{"compound": "HfGeO4", "space_group": "Cmmm, no. 65", "system": "+2% biaxial strain in (001), no Poisson relaxation", "method": "PBE", "CBM effective mass [m_0]": 0.34}
{"compound": "ordered InSe0.75S0.25", "space_group": "P3m1, no. 156", "method": "PBE+D3(BJ)", "CBM effective mass [m_0]": 0.09}
{"compound": "Sr3Hf2O7 (strontium hafnium oxide)", "space_group": "I4/mmm, no. 139", "system": "lattice fixed to that of Sr3Ti2O7", "method": "r²SCAN+SOC", "CBM effective mass [m_0]": 0.47}
{"compound": "InVO4 (indium vanadium oxide)", "space_group": "I4_1/a, no. 88", "system": "+1.5% uniaxial strain parallel to [110]", "method": "PBEsol", "CBM effective mass [m_0]": 1.15}